| Formula | Space group | Theory | Result |
|---|---|---|---|
| C7H5CdN3S2 | P21/c | r2SCAN+rVV10 | average Bader charge of Cd 1.24 e; average Bader charge of C 0.31 e; average Bader charge of N -1.38 e; average Bader charge of H 0.08 e; average Bader charge of S 0.16 e |
| elpasolite ErNaCs2F6 | - | DFT-r2SCAN | average Bader charge of Cs 0.91 e; average Bader charge of Na 0.91 e; average Bader charge of Er 2.32 e; average Bader charge of F -0.84 e |
| WMgF6 | R-3, No. 148 | r2SCAN+U | average Bader charge of Mg 1.81 e; average Bader charge of W 2.80 e; average Bader charge of F -0.77 e |
| Ag2BaBSe4 | I-42m, No. 121 | DFT-r2SCAN | average Bader charge of Ag 0.32 e; average Bader charge of Ba 1.46 e; average Bader charge of B 0.88 e; average Bader charge of Se -0.74 e |
| Pt6Zn5Ga | Immm | DFT-r2SCAN | average Bader charge of Pt -0.70 e; average Bader charge of Zn 0.67 e; average Bader charge of Ga 0.88 e |
| SnY4GeTe2 | I-4m2, No. 119 | r2SCAN+rVV10 | average Bader charge of Y 1.70 e; average Bader charge of Sn -1.90 e; average Bader charge of Ge -2.02 e; average Bader charge of Te -1.44 e |
| Zn5Au4Sr2 | Fmmm, No. 69 | DFT-r2SCAN | average Bader charge of Sr 1.43 e; average Bader charge of Au -0.97 e; average Bader charge of Zn 0.21 e |
| Au2SrP | I-4m2, No. 119 | DFT-r2SCAN | average Bader charge of Sr 1.47 e; average Bader charge of Au -0.56 e; average Bader charge of P -0.35 e |
| AlFe8Ti3 | P3m1, No. 156 | DFT-r2SCAN | average Bader charge of Ti 1.30 e; average Bader charge of Fe -0.60 e; average Bader charge of Al 0.92 e |
| Os2Lu2Si2C | C2/m, No. 12 | DFT-r2SCAN | average Bader charge of Lu 1.71 e; average Bader charge of Os -1.26 e; average Bader charge of Si 0.19 e; average Bader charge of C -1.27 e |
| K2Tl2CdCl6 | C2/m | r2SCAN+rVV10 | average Bader charge of K 0.85 e; average Bader charge of Tl 0.74 e; average Bader charge of Cd 1.22 e; average Bader charge of Cl -0.73 e |
| Ir2Rh5Cr | I4/mmm, No. 139 | DFT-r2SCAN | average Bader charge of Cr 1.02 e; average Bader charge of Rh -0.16 e; average Bader charge of Ir -0.11 e |